DFT results

| formula | space group | system | theory | result |
|---|---|---|---|---|
| Ba3Au2Zn2As4 | P-3m1 | +3% uniaxial strain along [1-100] | BEEF-vdW | wavenumber of the lowest-lying optical phonon at the Brillouin zone centre (negative if imaginary) 31.63 cm⁻¹ |
| CaPdAlGe | #160 | - | DFT-PBEsol | wavenumber of the lowest-lying optical phonon at the Brillouin zone centre (negative if imaginary) 117.3 cm⁻¹; ab-plane electron-phonon resistivity at 300 K 33.16 micro-ohm cm; ρ_ph(300 K) along c 54.50 micro-ohm cm; electron-phonon coupling constant λ 0.712; electronic MFP λ_e (T = 300 K) 4.084 nm |
| Sb₃ScSe₂S₂Te₂ | #8 | - | PET-OMat-S+D3(BJ) (machine-learned potential) | wavenumber of the lowest-lying optical phonon at the Brillouin zone centre (negative if imaginary) 41.61 cm⁻¹ |
| ScAgGa | P-6m2 | -0.75% uniaxial strain along [1-100] | DFT-PBEsol | wavenumber of the lowest-lying optical phonon at the Brillouin zone centre (negative if imaginary) 93.05 cm⁻¹ |